DFT results

DFT (PBEsol) run on Pd1 Ru1 Zn2 (space group #123) finished: C13 = 174.4 GPa, C33 = 223.9 GPa, C44 = 115.4 GPa, Drude ħω_p (rms average over x, y and z) = 5.233 eV, intraband plasma energy for polarisation parallel to the basal plane = 5.455 eV, bare c-axis plasma frequency ωp,c = 4.760 eV
HSE06 hybrid DFT run on Sr2AlNbO6 (space group I4/m) finished: calculated lowest direct bandgap = 4.587 eV
DFT (PBEsol) run on C1 Ge3 Si2 Sn2 (space group #38), P = 6 GPa finished: volume per atom = 19.8 Å³ per atom
vdW-DF3-opt2 run on ordered AlTe₀.₂₅Se₀.₂₅S₀.₅ (space group #160) finished: formation enthalpy = -0.73 eV atom⁻¹